## Nb5Se4 (I4/m), Cl dopant on a Se site (ClSe), 1/12 substitution
r2SCAN results
density of states within about 0.4 eV of the Fermi level: 0.525 states/eV per atom

## infinite-layer CuCaO2, Fe dopant on a Ca site (FeCa), 1/8 substitution
HSE03 results
remark: doubtful: the k-mesh, or the interpolation on it, may be too coarse
net spin moment of the cell: 1.997 μB

## NbAlO4 (P2/c), neutral O monovacancy (VO) (next to 2 Al and 1 Nb), 48-atom cell, chemical potentials of the pure elements
MACE-MPA-0 (machine-learned potential) results
defect formation energy: 3.43 eV

## CoPtSe4, Al substituting for Co in a sheet, 1 in 6
r2SCAN results
density of states within about 0.4 eV of the Fermi level: 0.713 states/eV per atom

## SrBa2S3 (010) surface (Immm), d_slab = 9.3 Å
HSEsol+SOC results
ionization energy: 4.88 eV

## WMn3O6 (R3), Au dopant on a Mn site (AuMn) (site 2 of 3), 1/12 substitution
r2SCAN results
net spin moment of the cell: 16 μB
largest spin moment on one atom: 4.308 μB

## ZrP2O6F2 (P-3m1)
rVV10 results
lowest optical phonon at the zone centre (negative if imaginary): 23.65 cm⁻¹

## InK3Br4 (I4/mmm)
r2SCAN results
bulk modulus: 17 GPa

## LiNa3Fr4Te4 (I-42m)
HSE06 results
energy of mixing from FrNaTe and FrLiTe in the P4/nmm structure: 7.900 meV/atom

## infinite-layer CuSrO2 (P4/mmm), Ce dopant on a Sr site (CeSr), 1/8 substitution
PBEsol+U results
remark: doubtful
density of states within about 0.4 eV of the Fermi level: 0.151 states/eV per atom

## ScNiF5 (C2/c), neutral He interstitial, 28-atom cell
TASK results
remark: not the ground state
net spin moment of the cell: 8 μB
largest spin moment on one atom: 1.800 μB

## W3TaSe8 (Imm2)
r2SCAN+D3(BJ) results
lattice constant a: 3.338 Å
lattice constant b: 25.91 Å
lattice constant c: 5.781 Å

## Ca2PtO4 (Pbam), (100) surface, 11.4 Å film
r2SCAN results
surface energy: 2.02 J/m2

## BiAuSrSe3 (P21/m), neutral Se monovacancy (VSe) (next to 2 Bi, 2 Se and 3 Sr), 24-atom cell, chemical potentials of the pure elements
PBEsol results
defect formation energy: 1.88 eV

## ScNaAs2O7 (C2)
RS-DDH results
calculated widest gap near the Fermi level: 7.354 eV
calculated gap between filled and empty levels: 7.354 eV

## AsNbO4 (P-1)
rVV10 results
bulk modulus: 54 GPa

## Au2ScY2 (P4/mbm)
PET-OMAD-S (machine-learned potential) results
lowest optical phonon at the zone centre (negative if imaginary): 45.52 cm⁻¹

## SnZrS3Se (Pmn21), two-dimensional structure, 2L
LDA results
remark: doubtful
work function: 6.42 eV

## Li2MgZrSe2S2 (P2/m)
PBEsol results
bulk modulus: 52 GPa

## MgY2Ag (P4/mmm), (110) surface, 5.2 Å film
PBEsol results
density of states within about 0.2 eV of the Fermi level: 1.260 states/eV per atom

## GeNO2 (Pm), neutral N monovacancy (VN) (site 1 of 2), supercell of 32 atoms
HSE06+D3(BJ) results
calculated widest gap near the Fermi level: 5.203 eV
calculated gap between filled and empty levels: 5.203 eV
net spin moment of the cell: 3 μB
largest spin moment on one atom: 2.800 μB

## InAuPd (11-20) surface (R-3m), d_slab = 6.6 Å
HSE06 results
work function: 4.44 eV

## MoW8 (110) surface (I4/mmm), d_slab = 20.0 Å
r2SCAN results
work function: 4.86 eV

## AuAcAsH (P3m1), Pb dopant on an Au site (PbAu), 1/8 substitution
r2SCAN+rVV10 results
remark: doubtful
substitution energy: 2.54 eV